Calculated properties

Formula, Case, Theory, Remark, Result
6-layer WS2 in AbA BcB CaC BcB CaC AbA stacking, "registry given bottom first, anions in caps", rev-vdW-DF2 with spin-orbit coupling, not checked against measurements, share of the valence band maximum on layer 6 from the bottom 8 %; conduction band minimum relative to the vacuum above (at 0.53 of the way from Γ to K) -4.504 eV; share of the conduction band minimum on layer 1 from the bottom 18 %; share of the conduction band minimum on layer 2 from the bottom 26 %; share of the conduction band minimum on layer 3 from the bottom 21 %; share of the conduction band minimum on layer 4 from the bottom 24 %
unfunctionalized NiAl(110), "ordered monolayer of the sulfonic acid C4H10O3S (R-SO3H → RSO3* + ½ H2, R = butyl), areal density 3.46 nm⁻², 2-molecule supercell", optB88-vdW on rev-vdW-DF2 geometries, not checked against measurements, "reaction energy per molecule (from the uncoated surface and the gas, negative if favourable) -2.43 eV"